Calculated properties

Within ωB97X-D3(BJ), the pre-reaction complex of the gas-phase protolysis RhCl₃ + N₂H₄ → Rh(NH₂NH)Cl₂ + HCl (total electron spin 0) is found to have a r(Rh–Cl) of the scissile bond of 2.32 angstrom, a Mayer bond order of the reaction's scissile Rh–Cl bond of 0.74, a r(H–N) of the scissile bond of 1.02 angstrom, a Mayer bond order of the reaction's scissile H–N bond of 0.90, a rhodium–nitrogen distance for the bond that the reaction forms of 1.93 angstrom and a Rh-N Mayer bond order (bond formed by the reaction) of 1.27.
Within ωB97X-D3(BJ), gaseous RhCl(CO)3⁻ (doublet, anion of: tricarbonylchlororhodium) is found to have a Rh-Cl internuclear distance of 2.465 angstrom, a distance from the Rh centre to the nearest ligand C atom of 1.864 angstrom, a longest Rh–C distance from the central atom to a ligand of 1.925 angstrom, a smallest angle between two Rh–C bonds at the same Rh atom of 95 deg, a largest angle subtended at Rh by two C atoms of 143 deg and a smallest C–Rh–Cl bond angle of 94 deg.
the transition state for the insertion reaction RhCl₃ + SiH₂ → Rh(SiH₂Cl)Cl₂ in the gas phase (step 2 of 2 along the singlet reaction coordinate) was studied in ωB97X-D3(BJ), where its r(Rh–Cl) of the scissile bond equals 2.94 angstrom, its Mayer bond order of the reaction's scissile Rh–Cl bond equals 0.19, its rhodium–silicon distance for the bond that the reaction forms equals 2.21 angstrom, its Rh-Si Mayer bond order (bond formed by the reaction) equals 1.06, its silicon–chlorine distance for the bond that the reaction forms equals 2.08 angstrom and its Si-Cl Mayer bond order (bond formed by the reaction) equals 1.03.
the gas-phase protolysis Rh(C2H4)2(acac) + HCl → Rh(C2H4)2Cl + Hacac (Hacac: acetylacetone (enol), acac: acetylacetonate) was studied in ωB97X-D3(BJ), where its r_Rh–Cl (new bond in product 1) equals 2.27 angstrom, its first-product Mayer bond order for the newly created Rh–Cl bond equals 0.83, its Hirshfeld atomic charge of rhodium in product 1 equals 0.38 e, its H-O bond length in the second product (bond formed by the reaction) equals 1.01 angstrom and its Mayer's bond order for the new hydrogen-oxygen bond in the second-listed product equals 0.86.
Within ωB97X-D3(BJ), an intermediate in the gas-phase ligand-exchange reaction RhCl₃ + BH₃ → RhHCl₂ + BH₂Cl (singlet spin state, old bonds retained alongside the new) is found to have a r(Rh–Cl) of the scissile bond of 2.27 angstrom, a Mayer bond order of the reaction's scissile Rh–Cl bond of 0.70, a r(B–H) of the scissile bond of 1.32 angstrom, a Mayer bond order of the reaction's scissile B–H bond of 0.66, a rhodium–hydrogen distance for the bond that the reaction forms of 1.80 angstrom and a Rh-H Mayer bond order (bond formed by the reaction) of 0.29.
the reactant complex (RC) for the ligand-exchange reaction RhCl(CO)$_{2}$ + SiH$_{3}$N(CH$_{3}$)$_{2}$ → Rh(N(CH$_{3}$)$_{2}$)(CO)$_{2}$ + SiH$_{3}$Cl in the gas phase (singlet spin state) was studied in ωB97X-D3(BJ), where its r(Rh–Cl) of the scissile bond equals 2.33 angstrom, its Mayer bond order of the reaction's scissile Rh–Cl bond equals 0.66, its r(Si–N) of the scissile bond equals 1.81 angstrom, its Mayer bond order of the reaction's scissile Si–N bond equals 0.83, its rhodium–nitrogen distance for the bond that the reaction forms equals 2.17 angstrom and its Rh-N Mayer bond order (bond formed by the reaction) equals 0.30.
the gas-phase reaction between RhCl₃ and SiCl₂ yielding the insertion product Rh(SiCl₃)Cl₂ was studied in ωB97X-D3(BJ) (remark: a ground state's spin is unsure), where its separation in the product of the rhodium and chlorine atoms whose bond was cleaved equals 3.64 angstrom, its MBO of the broken Rh–Cl bond in the product equals 0.03, its length of the newly formed Rh–Si bond in the product equals 2.22 angstrom, its Rh–Si Mayer bond order in the product (new bond) equals 1.08, its length of the newly formed Si–Cl bond in the product equals 2.01 angstrom and its Si–Cl Mayer bond order in the product (new bond) equals 1.27.
Within ωB97X-D3(BJ), the ligand redistribution RhCl(CO)$_{2}$(g) + AlH$_{3}$(g) → RhH(CO)$_{2}$(g) + AlH$_{2}$Cl(g) is found to have a distance between the Rh and Cl atoms of the reacting bond in the first reactant of 2.24 angstrom, a Mayer's bond order for the reacting rhodium-chlorine bond in the first-listed reactant of 0.84, a Hirshfeld atomic charge on rhodium in reactant 1 of 0.27 e, a bond distance d(Al–H) (reactant 2, reacting bond) of 1.59 angstrom, a Mayer bond order of the second reactant's reacting aluminum–hydrogen bond of 0.95 and a Hirshfeld charge of the aluminum atom in the second reactant of 0.49 e.
Within ωB97X-D3(BJ), the transition state of the gas-phase ligand exchange RhCl(CO)2 + AlH(CH3)2 → RhH(CO)2 + Al(CH3)2Cl (singlet path, step 2 of 2) is found to have a r(Rh–Cl) of the scissile bond of 2.72 angstrom, a Mayer bond order of the reaction's scissile Rh–Cl bond of 0.28, a r(Al–H) of the scissile bond of 1.85 angstrom, a Mayer bond order of the reaction's scissile Al–H bond of 0.34, a rhodium–hydrogen distance for the bond that the reaction forms of 1.67 angstrom and a Rh-H Mayer bond order (bond formed by the reaction) of 0.51.
Within ωB97X-D3(BJ), the transition state of the gas-phase abstraction reaction between RhCl(CO)$_{2}$ and CH$_{3}$ to give Rh(CO)$_{2}$ and CH$_{3}$Cl (doublet PES) is found to have a Rh···Cl separation in the bond undergoing cleavage of 2.36 angstrom, a Rh–Cl Mayer BO (bond being broken) of 0.49, a length of the developing carbon–chlorine bond of 2.08 angstrom and a Mayer bond order (MBO) of the C–Cl bond being formed of 0.62.
the product complex of the gas-phase ligand exchange RhCl3 + AlH(CH3)2 → RhHCl2 + Al(CH3)2Cl (singlet) was studied in ωB97X-D3(BJ), where its r(Rh–Cl) of the scissile bond equals 2.71 angstrom, its Mayer bond order of the reaction's scissile Rh–Cl bond equals 0.29, its r(Al–H) of the scissile bond equals 3.51 angstrom, its Mayer bond order of the reaction's scissile Al–H bond equals 0.00, its rhodium–hydrogen distance for the bond that the reaction forms equals 1.50 angstrom and its Rh-H Mayer bond order (bond formed by the reaction) equals 0.93.
the formation of RhCl₂ and CH₃Cl from RhCl₃ and CH₃ via gas-phase abstraction was studied in ωB97X-D3(BJ) (remark: a ground state's spin is unsure), where its distance between the Rh and Cl atoms of the reacting bond in the first reactant equals 2.16 angstrom, its Mayer's bond order for the reacting rhodium-chlorine bond in the first-listed reactant equals 1.09 and its Hirshfeld atomic charge on rhodium in reactant 1 equals 0.47 e.
Within PBE0-D3(BJ), gaseous RhCl3 (remark: a ground state's spin is unsure) is found to have a Rh-Cl bond distance, center to ligand of 2.152 angstrom, an IAO net atomic charge on the central rhodium atom of 0.76 e and a QTAIM charge on the central Rh of 0.91 e.
gaseous RhCl3⁻ (quartet, anion of: rhodium trichloride) was studied in ωB97X-D3(BJ) (remark: a ground state's spin is unsure), where its Rh(center)–Cl(ligand) distance equals 2.342 angstrom and its ∠Cl–Rh–Cl equals 120 deg.
Within ωB97X-D3(BJ), gaseous RhCl(CO)⁻ (doublet, anion of: carbonylchlororhodium) is found to have a Rh-Cl internuclear distance of 2.362 angstrom, a Rh-C internuclear distance of 1.805 angstrom and a carbon–rhodium–chlorine angle of 179 deg.
the pre-reaction complex of the gas-phase ligand exchange RhCl(PF₃)₂ + BH₃ → RhH(PF₃)₂ + BH₂Cl (total electron spin 0) was studied in ωB97X-D3(BJ), where its r(Rh–Cl) of the scissile bond equals 2.31 angstrom, its Mayer bond order of the reaction's scissile Rh–Cl bond equals 0.81, its r(B–H) of the scissile bond equals 1.34 angstrom, its Mayer bond order of the reaction's scissile B–H bond equals 0.60, its rhodium–hydrogen distance for the bond that the reaction forms equals 1.76 angstrom and its Rh-H Mayer bond order (bond formed by the reaction) equals 0.37.